First-principles data

We ran r²SCAN on the sodium strontium plutonium oxide NaSr2PuO6 (P21/c) (at 600 K) and found that its median phonon MFP for thermal transport is 8.1 nm, its median vg (heat carriers) is 2.4 km/s and its thermal-conductivity-weighted median phonon lifetime is 3.4 ps.
We ran r2SCAN + SOC on n-type carriers in calcium magnesium gallium nitride CaMg2Ga2N4 (Cm) and found that its S (900 K, doping 1e+18 cm⁻³) is -449 μV/K, its S (900 K, doping 1e+19 cm⁻³) is -256 μV/K and its S (900 K, doping 1e+20 cm⁻³) is -98 μV/K.
We ran r2SCAN+rVV10 and r2SCAN on HfP2Se6 (R3) and found that its maximum squared thickness-shear coupling factor is 0.3 %, its largest effective e31 of a substrate-clamped film is 0.10 C/m2 and its (e31,f²/ε)_max is 0.1 GPa.
We ran r2SCAN + SOC on mobile holes (h⁺) in ThOSe (P4/nmm) (remark: The undoped crystal's own electrons and holes change the coefficient by 10 μV/K or more up to 10¹⁸ per cm³ at 900 K, and the second set's often at heavier doping and lower temperature too. Those values hang on the gap, and on giving electrons and holes the same relaxation time. r2SCAN usually makes a gap too narrow. HSE06 gives these bands a gap of 1.36 eV) and found that its peak relaxation-time-normalized power factor at 300 K with S at least 100 μV K⁻¹ in absolute value is 4.2 ×10¹⁰ W/(m K² s).
We ran r2SCAN+U on Ce(HCO2)3 (R3m) and found that its phonon free energy at 50 K is 152 meV per atom, its phonon free energy at 100 K is 151 meV per atom, its phonon free energy at 200 K is 142 meV per atom, its phonon free energy at 298 K is 128 meV per atom, its phonon free energy at 600 K is 58 meV per atom and its phonon free energy at 1000 K is -78 meV per atom.
We ran r²SCAN on ZnMg2Se2S (Cmc21) and found that its r.m.s. amplitude of vibration of selenium parallel to the a axis at 298 K is 0.104 Å, its rms vibrational amplitude of Se in the b direction at 298 K is 0.107 Å, its 298 K rms displacement ⟨u_c²⟩^(1/2) of selenium atoms is 0.113 Å, its r.m.s. amplitude of vibration of sulfur parallel to the a axis at 298 K is 0.106 Å, its rms vibrational amplitude of S in the b direction at 298 K is 0.100 Å and its 298 K rms displacement ⟨u_c²⟩^(1/2) of sulfur atoms is 0.102 Å.
When n-type carriers in lutetium yttrium oxide LuY7O12 (I212121) is calculated with r2SCAN + SOC, the S (600 K, doping 1e+18 cm⁻³) is -506 μV/K, the S (600 K, doping 1e+19 cm⁻³) is -310 μV/K, the S (600 K, doping 1e+20 cm⁻³) is -135 μV/K and the S (600 K, doping 1e+21 cm⁻³) is -28 μV/K.
When FeSbO2F2 (C2/c) is calculated with r2SCAN+U, the r.m.s. amplitude of vibration of iron parallel to the a axis at 298 K is 0.066 Å, the rms vibrational amplitude of Fe in the b direction at 298 K is 0.072 Å, the 298 K rms displacement ⟨u_c²⟩^(1/2) of iron atoms is 0.070 Å, the r.m.s. amplitude of vibration of antimony parallel to the a axis at 298 K is 0.075 Å, the rms vibrational amplitude of Sb in the b direction at 298 K is 0.076 Å and the 298 K rms displacement ⟨u_c²⟩^(1/2) of antimony atoms is 0.083 Å.
We ran r²SCAN on Zn3BeSe4 (P-43m) (remark: signs depend on the cell's orientation) and found that its r41 Pockels coefficient is -1.62 pm/V.
We ran r²SCAN on Ti6Ba2O11N2 (Cm) and found that its highest polar LO phonon frequency is 884 cm⁻¹.
When RhPO4 (Imma) is calculated with r2SCAN + SOC (remark: The undoped crystal's own electrons and holes change the coefficient by 10 μV/K or more up to 10¹⁸ per cm³ at 900 K, and the second set's often at heavier doping and lower temperature too. Those values hang on the gap, and on giving electrons and holes the same relaxation time. r2SCAN usually makes a gap too narrow. HSE06 gives these bands a gap of 3.14 eV), the undoped electrical conductivity over relaxation time at 900 K is 0.0015 ×10¹⁸ per Ω m s.
When the samarium cobalt manganese oxide Sm2CoMnO6 (P21/c) is calculated with r2SCAN+U, the formation enthalpy is -2.8 eV/atom.
When the magnesium titanium nickel antimonide MgTiNi2Sb2 (I-42d) is calculated with r²SCAN, the phonon cutoff frequency is 288 cm⁻¹, the highest zone-center longitudinal optical phonon frequency is 288 cm⁻¹, the ⟨ωph⟩ is 195 cm⁻¹, the Debye temperature from the mean phonon frequency is 375 K, the largest phonon DOS gap is 10 cm⁻¹ and the zero-point energy is 36.3 meV per atom.
When Zr3N4 (Pnma) is calculated with r²SCAN (remark: without LO-TO splitting), the top zone-centre optical mode is 780 cm⁻¹.
When trirutile Fe2LiF6 (P42/mnm) is calculated with r2SCAN+U (remark: has imaginary modes; without LO-TO splitting), the top zone-centre optical mode is 555 cm⁻¹.
When Cu2SiS3 (Cmc21) is calculated with r²SCAN, the per cent change in a-axis length for a unit-cell volume change of 1 per cent is 0.35, the percentage b-axis strain at 1% volumetric strain is 0.36 and the Δc/c (%) per 1% ΔV/V is 0.29.
When the zirconium vanadium selenide ZrV2Se4 (Cm) is calculated with r²SCAN, the phonon free energy at 50 K is 31 meV per atom, the phonon free energy at 100 K is 27 meV per atom, the phonon free energy at 200 K is 9 meV per atom, the phonon free energy at 298 K is -20 meV per atom, the phonon free energy at 600 K is -152 meV per atom and the phonon free energy at 1000 K is -387 meV per atom.
We ran r2SCAN+rVV10 on the cesium lanthanum protactinium selenide Cs2La2PaSe6 (C2/m) and found that its phonon free energy at 50 K is 18 meV per atom, its phonon free energy at 100 K is 11 meV per atom, its phonon free energy at 200 K is -19 meV per atom, its phonon free energy at 298 K is -60 meV per atom, its phonon free energy at 600 K is -231 meV per atom and its phonon free energy at 1000 K is -517 meV per atom.
When ordered Zr0.5Ti0.5F3 (R-3m) is calculated with r2SCAN+U (remark: without LO-TO splitting), the top zone-centre optical mode is 593 cm⁻¹.
When the calcium gold arsenide CaAuAs (P63/mmc) is calculated with r2SCAN + SOC (remark: The undoped crystal's own electrons and holes change the coefficient by 10 μV/K or more up to 10²⁰ per cm³ at 300 K, up to 10²⁰ at 600 K and up to 10²⁰ at 900 K, and the second set's often at heavier doping and lower temperature too. Those values hang on the overlap, and on giving electrons and holes the same relaxation time. r2SCAN can close a real gap), the a-axis electrical conductivity per relaxation time σ/τ of the undoped material at 300 K is 36 ×10¹⁸ per Ω m s, the a-axis electrical conductivity per relaxation time σ/τ of the undoped material at 600 K is 40 ×10¹⁸ per Ω m s, the a-axis electrical conductivity per relaxation time σ/τ of the undoped material at 900 K is 45 ×10¹⁸ per Ω m s, the conductivity-to-relaxation-time ratio (undoped, c direction, 300 K) is 3.6 ×10¹⁸ per Ω m s, the conductivity-to-relaxation-time ratio (undoped, c direction, 600 K) is 3.8 ×10¹⁸ per Ω m s and the conductivity-to-relaxation-time ratio (undoped, c direction, 900 K) is 4.2 ×10¹⁸ per Ω m s.
When electrons in ZnAu2F8 (P21/c) is calculated with HSE06 + SOC, the maximum S²σ/τ at 300 K is 18 ×10¹⁰ W/(m K² s), the maximum S²σ/τ at 600 K is 36 ×10¹⁰ W/(m K² s) and the maximum S²σ/τ at 900 K is 43 ×10¹⁰ W/(m K² s).
When Pb2TeO5 (C2/c) is calculated with r²SCAN, the phonon free energy at 50 K is 55 meV per atom, the phonon free energy at 100 K is 51 meV per atom, the phonon free energy at 200 K is 36 meV per atom, the phonon free energy at 298 K is 13 meV per atom, the phonon free energy at 600 K is -97 meV per atom and the phonon free energy at 1000 K is -298 meV per atom.
We ran r2SCAN + SOC on mobile holes (h⁺) in calcium aluminum arsenide Ca3AlAs3 (Pnma) (remark: The undoped crystal's own electrons and holes change the coefficient by 10 μV/K or more up to 10¹⁸ per cm³ at 900 K, and the second set's often at heavier doping and lower temperature too. Those values hang on the gap, and on giving electrons and holes the same relaxation time. r2SCAN usually makes a gap too narrow. HSE06 gives these bands a gap of 1.26 eV) and found that its S (600 K, doping 1e+18 cm⁻³) is 559 μV/K, its S (600 K, doping 1e+19 cm⁻³) is 364 μV/K, its S (600 K, doping 1e+20 cm⁻³) is 189 μV/K and its S (600 K, doping 1e+21 cm⁻³) is 71 μV/K.
We ran r²SCAN on Sr(PF6)F (P-1) and found that its formation enthalpy is -3.3 eV/atom.